DFT results

Co2Pd3Ni2 (R3m), (11-20) surface, 3.9 Å film
functional: r2SCAN
surface energy: 1.89 J/m2

Sr2Si (110) surface (Pnma), 6.4 Å film
functional: PBEsol+D3(BJ)
remark: doubtful: it includes the strain energy of another functional's geometry
surface energy: 1.02 J/m2

BiTeS (010) surface (C2/m), 4.3 Å film
functional: r2SCAN
remark: doubtful: it includes the strain energy of another functional's geometry
surface energy: 0.23 J/m2

Ni4Al (I4/m), (001) surface, 5.3 Å film
functional: r2SCAN
surface energy: 2.49 J/m2

FrTl2Cl3 (I4/mmm), (100) surface, 7.0 Å film
functional: PBEsol
surface energy: 0.19 J/m2

SnZrO4 (001) surface (C2/c), 7.6 Å film
functional: rigid-ion Morse (force field)
surface energy: 1.95 J/m2

Zn4Mg5 (100) surface (I4/mmm), 17.5 Å film
functional: r2SCAN+D3(BJ)-ATM
surface energy: 0.95 J/m2

Pt2Au (I4/mmm), (110) surface, 7.9 Å film
functional: PBEsol
surface energy: 1.88 J/m2

AgZr2Sc6 (10-10) surface (P-62m), 14.6 Å film
functional: WC
remark: doubtful: it includes the strain energy of another functional's geometry
surface energy: 1.71 J/m2

VLaO4 (001) surface (I4_1/a), 8.9 Å film
functional: r2SCAN
surface energy: 0.73 J/m2

Cd2Zn3SSe4 (C2), (100) surface, 4.6 Å film
functional: HSE06
surface energy: 0.59 J/m2

InMg2Ba6 (100) surface (Fmmm), 9.1 Å film
functional: BLYP
remark: doubtful: it includes the strain energy of another functional's geometry
surface energy: 0.37 J/m2